Computed values

| crystal | symmetry | functional | result |
|---|---|---|---|
| RhAsSe | P213 | r2SCAN | rhodium phonon band centre 197 cm^-1; arsenic phonon band centre 212 cm^-1; selenium phonon band centre 199 cm^-1 |
| majindeite (Mg₂Mo₃O₈) | - | r²SCAN+U | magnesium phonon band centre 339 cm^-1; molybdenum phonon band centre 282 cm^-1; oxygen phonon band centre 486 cm^-1 |
| SrCaSn₂O₆ | Pmn2₁ | r2SCAN | strontium phonon band centre 147 cm^-1; calcium phonon band centre 201 cm^-1; tin phonon band centre 219 cm^-1; oxygen phonon band centre 409 cm^-1 |
| Rb₂As₃ | Fmmm | r²SCAN+rVV10 | rubidium phonon band centre 72 cm^-1; arsenic phonon band centre 137 cm^-1 |
| Dy2OS2 | Pnma | r2SCAN | dysprosium phonon band centre 120 cm^-1; oxygen phonon band centre 433 cm^-1; sulfur phonon band centre 233 cm^-1 |
| Gd₂Mo₂O₇ | I4₁/a | r²SCAN+U | gadolinium phonon band centre 118 cm^-1; molybdenum phonon band centre 241 cm^-1; oxygen phonon band centre 417 cm^-1 |
| SrMn₇O₁₂ | Im-3 | r²SCAN+U | average phonon frequency ⟨ω⟩ 341 cm^-1; Debye temperature from the mean lattice vibrational frequency 654 K; largest phonon DOS gap 0 cm^-1; ZPVE 63.4 meV atom⁻¹; constant-volume specific heat capacity at 298 K 0.591 J/(g K) |
| LaBi₃S₆ | P2₁/m | r²SCAN+rVV10 | lanthanum phonon band centre 109 cm^-1; bismuth phonon band centre 76 cm^-1; sulfur phonon band centre 206 cm^-1 |
| Zn2SiO4 | Pbca | r2SCAN | zinc phonon band centre 186 cm^-1; silicon phonon band centre 581 cm^-1; oxygen phonon band centre 501 cm^-1 |
| cubic barium chloride | Fm-3m | r²SCAN+rVV10 | barium phonon band centre 86 cm^-1; chlorine phonon band centre 145 cm^-1 |
| Ba₆PdSe₅ | C2/m | r²SCAN+rVV10 | barium phonon band centre 84 cm^-1; palladium phonon band centre 65 cm^-1; selenium phonon band centre 109 cm^-1 |
| Li2ZnBr4 | Pnma | r2SCAN | lithium phonon band centre 198 cm^-1; zinc phonon band centre 148 cm^-1; bromine phonon band centre 99 cm^-1 |
| Rb6AuI3Br2 | C2/m | r²SCAN+rVV10 | rubidium phonon band centre 70 cm^-1; gold phonon band centre 39 cm^-1; iodine phonon band centre 57 cm^-1; bromine phonon band centre 71 cm^-1 |
| CH3KO4S | P21/c | r²SCAN+rVV10 | potassium phonon band centre 127 cm^-1; hydrogen phonon band centre 1673 cm^-1; carbon phonon band centre 716 cm^-1; oxygen phonon band centre 508 cm^-1; sulfur phonon band centre 672 cm^-1 |
| Fe2Al3Si3 | P21/c | r2SCAN | iron phonon band centre 262 cm^-1; aluminum phonon band centre 284 cm^-1; silicon phonon band centre 304 cm^-1 |
| LaAl4 | I4/mmm | r2SCAN | lanthanum phonon band centre 88 cm^-1; aluminum phonon band centre 237 cm^-1 |
| Eu₂PdH₄ | Pnma | r2SCAN | europium phonon band centre 83 cm^-1; palladium phonon band centre 103 cm^-1; hydrogen phonon band centre 777 cm^-1 |
| SrGe₂O₅ | P-1 | r2SCAN | strontium phonon band centre 156 cm^-1; germanium phonon band centre 284 cm^-1; oxygen phonon band centre 473 cm^-1 |
| CuScOTe | P4/nmm | r2SCAN | copper phonon band centre 111 cm^-1; scandium phonon band centre 221 cm^-1; oxygen phonon band centre 412 cm^-1; tellurium phonon band centre 104 cm^-1 |
| LiMn₃(HSeO₃)₆(SeO₃)₂ | R-3 | r²SCAN+U | lithium phonon band centre 289 cm^-1; manganese phonon band centre 277 cm^-1; hydrogen phonon band centre 1621 cm^-1; selenium phonon band centre 242 cm^-1; oxygen phonon band centre 436 cm^-1 |
| CrGeVO₆ | P4₂nm | r²SCAN+U | chromium phonon band centre 312 cm^-1; germanium phonon band centre 260 cm^-1; vanadium phonon band centre 313 cm^-1; oxygen phonon band centre 486 cm^-1 |
| PuH2CP2O6 | C2/m | r2SCAN | plutonium phonon band centre 120 cm^-1; hydrogen phonon band centre 1626 cm^-1; carbon phonon band centre 779 cm^-1; phosphorus phonon band centre 605 cm^-1; oxygen phonon band centre 490 cm^-1 |
| Ba(OCN)I | Pnma | r2SCAN | barium phonon band centre 83 cm^-1; carbon phonon band centre 867 cm^-1; oxygen phonon band centre 454 cm^-1; nitrogen phonon band centre 548 cm^-1; iodine phonon band centre 66 cm^-1 |
| YPS | Pnma | r2SCAN | yttrium phonon band centre 151 cm^-1; phosphorus phonon band centre 268 cm^-1; sulfur phonon band centre 252 cm^-1 |
| Ca₂ScAlS₅ | Cmc2₁ | r2SCAN | calcium phonon band centre 154 cm^-1; scandium phonon band centre 216 cm^-1; aluminum phonon band centre 332 cm^-1; sulfur phonon band centre 235 cm^-1 |
| Sc₂RuAl₃ | P6₃/mmc | r2SCAN | scandium phonon band centre 181 cm^-1; ruthenium phonon band centre 144 cm^-1; aluminum phonon band centre 284 cm^-1 |
| NaNiAsO₄ | R-3 | r²SCAN+U | sodium phonon band centre 143 cm^-1; nickel phonon band centre 229 cm^-1; arsenic phonon band centre 331 cm^-1; oxygen phonon band centre 457 cm^-1 |
| AlSiS3 | P-31m | r²SCAN+rVV10 | aluminum phonon band centre 261 cm^-1; silicon phonon band centre 404 cm^-1; sulfur phonon band centre 266 cm^-1 |
| SrZn₂Sb₂ | P-3m1 | r²SCAN+rVV10 | average phonon frequency ⟨ω⟩ 114 cm^-1; Debye temperature from the mean lattice vibrational frequency 219 K; largest phonon DOS gap 0 cm^-1; ZPVE 21.3 meV atom⁻¹; constant-volume specific heat capacity at 298 K 0.262 J/(g K) |
| BaNiCo3O8 | R-3m | r²SCAN+U | barium phonon band centre 84 cm^-1; nickel phonon band centre 266 cm^-1; cobalt phonon band centre 351 cm^-1; oxygen phonon band centre 484 cm^-1 |
| FeIr₂ | Cmcm | r2SCAN | iron phonon band centre 204 cm^-1; iridium phonon band centre 133 cm^-1 |
| ZnGeAsP | I2₁2₁2₁ | r2SCAN | zinc phonon band centre 154 cm^-1; germanium phonon band centre 195 cm^-1; arsenic phonon band centre 187 cm^-1; phosphorus phonon band centre 304 cm^-1 |